With HSE06+D3(BJ), we obtain for P substituting for Se in Sb2Se2Te [R-3m] (1 in 14) (remark: doubtful: the k-mesh, or the interpolation on it, may be too coarse) a calculated largest spacing between adjacent energy levels near the Fermi level of 0.631 eV.